Computed values

HfNi7 in Fm-3m was studied in DFT (r2SCAN), where its magnetic moment equals 0.40 μ_B/atom.